Calculations on Mg₄IrCu intermetallic (I422, No. 97) with HISS yield a volume of 18 Å³/atom.
With PBEsol+DMFT, we obtain for Sc2Co2RuIr (C2/m) a largest lasting moment of a d shell in the paramagnet of 0.466 μB, a largest instantaneous moment of a d shell of 1.540 μB and a mass enhancement of the quasiparticles of 1.507.